Relaxed structures from a DFT study of MoI4 adsorbed on Mo(110) precovered with 23.2 B per nm²

They can include metastable forms and reference structures, such as a clean host or a free molecule. Learned potentials proposed many of the starting structures, and made any amorphous part.

A slab (B26I4Mo65), relaxed in rev-vdW-DF2 with the first 32 atoms held:
95
Lattice="10.9074 0 0 -3.6358 10.2836 0 0 0 27.5" pbc="T T F"
Mo 0 0 6
Mo 2.727 0 6
Mo 5.454 0 6
Mo 8.181 0 6
Mo -0.909 2.571 6
Mo 1.818 2.571 6
Mo 4.545 2.571 6
Mo 7.272 2.571 6
Mo -1.818 5.142 6
Mo 0.909 5.142 6
Mo 3.636 5.142 6
Mo 6.363 5.142 6
Mo -2.727 7.713 6
Mo 0 7.713 6
Mo 2.727 7.713 6
Mo 5.454 7.713 6
Mo 0.909 1.285 8.226
Mo 3.636 1.285 8.226
Mo 6.363 1.285 8.226
Mo 9.089 1.285 8.226
Mo 0 3.856 8.226
Mo 2.727 3.856 8.226
Mo 5.454 3.856 8.226
Mo 8.181 3.856 8.226
Mo -0.909 6.427 8.226
Mo 1.818 6.427 8.226
Mo 4.545 6.427 8.226
Mo 7.272 6.427 8.226
Mo -1.818 8.998 8.226
Mo 0.909 8.998 8.226
Mo 3.636 8.998 8.226
Mo 6.363 8.998 8.226
Mo 4.555 2.591 10.308
Mo 6.348 5.126 10.308
Mo -2.712 7.729 10.308
Mo -0.919 10.264 10.308
Mo 10.88 0.019 10.522
Mo 1.75 2.607 10.47
Mo 7.299 2.552 10.522
Mo -1.761 5.09 10.47
Mo 3.576 5.184 10.488
Mo 0.06 7.67 10.488
Mo 5.397 7.765 10.47
Mo 1.886 10.248 10.47
Mo 8.187 0.009 10.603
Mo 9.993 2.562 10.603
Mo 0.902 5.132 10.576
Mo 2.734 7.723 10.577
Mo 3.636 1.285 12.263
Mo 7.272 6.428 12.263
Mo 5.342 3.936 12.455
Mo -1.706 8.919 12.455
Mo 1.01 1.203 12.819
Mo 6.261 1.369 12.819
Mo 2.789 3.734 12.813
Mo 8.069 3.925 12.819
Mo -1.045 6.445 12.813
Mo 4.681 6.41 12.813
Mo 6.475 8.931 12.819
Mo 0.846 9.121 12.813
Mo 9.089 1.286 12.947
Mo -0.007 3.847 12.942
Mo 1.818 6.427 12.889
Mo 3.642 9.008 12.944
B 2.708 0.103 14.039
B 4.563 2.468 14.039
B 6.466 5.159 14.039
B 8.077 7.696 14.039
B 6.297 3.26 14.314
B -2.661 9.595 14.315
B 4.372 0.716 14.386
B 2.899 1.855 14.385
B 8.054 5.923 14.386
B 6.489 6.932 14.385
B 10.511 0.28 14.538
B 7.668 2.291 14.538
B 1.426 2.818 14.515
B 1.608 4.632 14.535
B -1.454 4.855 14.515
B 3.261 5.406 14.495
B 0.195 5.631 14.535
B 3.44 7.223 14.533
B 0.375 7.447 14.496
B 5.09 8 14.515
B 2.027 8.222 14.534
B 2.21 10.037 14.515
B 7.476 0.487 14.587
B -0.204 2.084 14.587
B 9.304 3.073 14.587
B 5.239 9.781 14.587
Mo 1.819 6.426 15.983
I 4.17 4.765 16.485
I -0.532 8.089 16.485
I 3.001 8.104 17.843
I 0.645 4.771 17.864

A slab (B26I4Mo65, net moment 1.7 μB), relaxed in rev-vdW-DF2 with the first 32 atoms held:
95
Lattice="10.9074 0 0 -3.6358 10.2836 0 0 0 27.5" pbc="T T F"
Mo 0 0 6
Mo 2.727 0 6
Mo 5.454 0 6
Mo 8.181 0 6
Mo -0.909 2.571 6
Mo 1.818 2.571 6
Mo 4.545 2.571 6
Mo 7.272 2.571 6
Mo -1.818 5.142 6
Mo 0.909 5.142 6
Mo 3.636 5.142 6
Mo 6.363 5.142 6
Mo -2.727 7.713 6
Mo 0 7.713 6
Mo 2.727 7.713 6
Mo 5.454 7.713 6
Mo 0.909 1.285 8.226
Mo 3.636 1.285 8.226
Mo 6.363 1.285 8.226
Mo 9.089 1.285 8.226
Mo 0 3.856 8.226
Mo 2.727 3.856 8.226
Mo 5.454 3.856 8.226
Mo 8.181 3.856 8.226
Mo -0.909 6.427 8.226
Mo 1.818 6.427 8.226
Mo 4.545 6.427 8.226
Mo 7.272 6.427 8.226
Mo -1.818 8.998 8.226
Mo 0.909 8.998 8.226
Mo 3.636 8.998 8.226
Mo 6.363 8.998 8.226
Mo 4.556 2.592 10.321
Mo 6.347 5.125 10.321
Mo -2.713 7.727 10.316
Mo -0.917 10.261 10.316
Mo 10.889 0.013 10.523
Mo 1.753 2.599 10.471
Mo 7.286 2.559 10.527
Mo -1.767 5.09 10.471
Mo 0.891 5.114 10.533
Mo 3.587 5.176 10.475
Mo 0.053 7.676 10.481
Mo 2.745 7.738 10.541
Mo 5.403 7.764 10.471
Mo 1.882 10.251 10.478
Mo 8.19 0.013 10.604
Mo 9.989 2.556 10.6
Mo 3.635 1.282 12.28
Mo 7.275 6.428 12.284
Mo 5.314 3.958 12.509
Mo -1.695 8.91 12.488
Mo 1.815 6.406 12.692
Mo 1.009 1.187 12.82
Mo 6.257 1.391 12.824
Mo 2.779 3.708 12.816
Mo 8.056 3.919 12.811
Mo -1.053 6.438 12.818
Mo 4.701 6.432 12.81
Mo 6.487 8.937 12.813
Mo 0.844 9.127 12.847
Mo 9.096 1.29 12.949
Mo -0.013 3.841 12.911
Mo 3.649 9.01 12.933
B 2.705 0.108 14.061
B 4.563 2.458 14.07
B 6.484 5.158 14.073
B 8.069 7.696 14.061
B 6.304 3.264 14.341
B 3.143 5.488 14.264
B 0.509 7.339 14.27
B -2.667 9.595 14.331
B 4.378 0.707 14.378
B 2.889 1.86 14.396
B 8.071 5.918 14.402
B 6.487 6.934 14.407
B 10.512 0.28 14.546
B 7.497 0.489 14.539
B 7.673 2.297 14.538
B 1.418 2.831 14.518
B 1.628 4.674 14.521
B -1.438 4.853 14.515
B 0.243 5.65 14.511
B 3.417 7.174 14.527
B 5.087 7.997 14.526
B 2.028 8.126 14.493
B 2.22 10.025 14.512
B -0.199 2.095 14.58
B 9.315 3.083 14.577
B 5.242 9.772 14.585
I -1.353 8.295 17.269
I 2.459 9.86 17.379
I 1.932 5.738 17.876
Mo 0.947 8.041 18.395
I 0.758 8.414 20.938
